Simulation summary

NiCuSn2 [Pmma, #51] was studied in SevenNet-l3i5 (machine-learned potential) (remark: without LO-TO splitting), where its highest phonon wavenumber at q = 0 (without LO–TO splitting) equals 265 cm⁻¹. Within PBE+U, MgZnO2 [P3m1, #156] (+4.5% shear strain between [1-100] and [11-20]) (remark: without LO-TO splitting) is found to have a highest phonon wavenumber at q = 0 (without LO–TO splitting) of 533 cm⁻¹. RuSi2 [Fm-3m, #225] was studied in PBE (remark: without LO-TO splitting), where its highest phonon wavenumber at q = 0 (without LO–TO splitting) equals 250 cm⁻¹. SrGa2 [P6/mmm] (-3% uniaxial strain along [1-100]) was studied in PBEsol (remark: without LO-TO splitting), where its highest phonon wavenumber at q = 0 (without LO–TO splitting) equals 243 cm⁻¹.